Crystal & Symmetry & Case & lab value & Theory & Remark & Surface energy per unit area [J m-2] \\
\hline
TiGeSi & Imm2 & (010) slab, 8.7-Å-thick slab & - & r²SCAN & doubtful: it includes the strain energy of another functional's geometry & 1.6 \\
In3PAs2 & C2 & (100) surface, 12.6 Å film & - & DFT-LDA & - & 0.7 \\
B11 TiAg & P4/nmm & (100) surface, 7.2 Å film & - & GGA-PBEsol & - & 1.8 \\
InN (indium nitride) & - & (11$\bar{2}$0) slab, 5.3-Å-thick slab & - & GGA-PBEsol & - & 1.5 \\
InSn & P4/mmm & (110) slab, 11.7-Å-thick slab & - & WC & doubtful: it includes the strain energy of another functional's geometry & 0.6 \\
GaAl$_{3}$Sb$_{4}$ & R3m & (11$\bar{2}$0) slab, 8.7-Å-thick slab & - & PET-OMat-S (machine-learned potential) & - & 0.5 \\
fcc tin & - & (110) slab, 6.8-Å-thick slab & Sn (I41/amd): mean surface energy = 0.68 J/m² (solid at melting point) & GGA-PBE & - & 0.2 \\
In$_{2}$AlAsSb$_{2}$ & P3m1 & (11$\bar{2}$0) slab, 6.7-Å-thick slab & - & PET-MAD-S 1.6+D3(BJ) (machine-learned potential) & - & 0.7 \\
Mo & Im-3m & (001) surface, 6.3 Å film & Mo (bcc, Im-3m): mean surface energy = 2.2 J/m² & GGA-PBE & doubtful: it includes the strain energy of another functional's geometry & 3.2 \\
MnP-type platinum silicide & - & (100) slab, 8.4-Å-thick slab & - & GGA-PBE & doubtful: it includes the strain energy of another functional's geometry & 1.5 \\
SrZn$_{2}$AsSb & P3m1 & (11$\bar{2}$0) slab, 4.3-Å-thick slab & - & r²SCAN & doubtful: it includes the strain energy of another functional's geometry & 0.5 \\
SnCd2Te3 & I4/mmm & (100) surface, 6.6 Å film & - & DFT-LDA & doubtful: it includes the strain energy of another functional's geometry & 0.6 \\
defect stannite zinc indium selenide & - & (101) slab, 15.7-Å-thick slab & - & MACE-MPA-0 (machine-learned potential) & - & 0.4 \\
thenardite (sodium sulphate) & Fddd & (001) slab, 9.4-Å-thick slab & - & DFT-LDA & doubtful: it includes the strain energy of another functional's geometry & 0.5 \\
Mg3SSeTe & Imm2 & (100) surface, 10.7 Å film & - & PET-MAD-S 1.6 (machine-learned potential) & - & 0.5 \\
RuCoZnGe & F-43m & (110) surface, 4.1 Å film & - & GGA-PBE & doubtful: it includes the strain energy of another functional's geometry & 1.7 \\
OsSe$_{2}$ (osmium diselenide) & Pnnm & (010) slab, 14.9-Å-thick slab & - & SevenNet-l3i5 (machine-learned potential) & - & 0.8 \\
BaPbSO$_{6}$ & F$\bar{4}$3m & (110) slab, 5.9-Å-thick slab & - & GGA-PBEsol & doubtful: the cells may differ in a second way, such as a distortion that only some of them made, so their differences needn't come from the stated change & 0.3 \\
CoPd$_{2}$Ni & Pmmm & (110) slab, 4.3-Å-thick slab & - & r²SCAN & doubtful: it includes the strain energy of another functional's geometry & 1.7 \\
HfMoN2 & P-6m2 & (11-20) surface, 7.3 Å film & - & MACE-MPA-0 (machine-learned potential) & - & 1.5 \\
CuPt-ordered InGaSb2 & R3m & (11-20) surface, 4.5 Å film & - & r²SCAN & - & 0.4 \\
Ru$_{3}$Co$_{4}$ & C2/m & (100) slab, 8.2-Å-thick slab & - & GGA-PBE & doubtful: it includes the strain energy of another functional's geometry & 2.7 \\
ScAlN$_{2}$ & R$\bar{3}$m & (10$\bar{1}$0) slab, 4.3-Å-thick slab & - & DFT-LDA & - & 3.1 \\
GaB$_{2}$N$_{3}$ & Imm2 & (100) slab, 6.8-Å-thick slab & - & rSCAN & doubtful: it includes the strain energy of another functional's geometry & 1.7 \\